PBEsol predicts that the band of the torsion of OH bonded to Zr (one mode per cell) at the reacting site before the step Zr-O-H* + Hf(NMe2)4 → Zr-O-Hf(NMe2)3* + HNMe2 (earlier: ZrCl4 binds at O-H and loses Cl as HCl, then H2O replaces the grafted group's Cl with OH, releasing HCl (three times)) on OH-terminated α-cristobalite SiO2(101) with 4.9 single Si-OH groups per nm² (1.6 nm² surface cell) (remark: not checked against measurements; less sure, as it couples to atoms that were held; rough, from few k-points) has an in-plane IR intensity per cell (x + y) of 14 km/mol.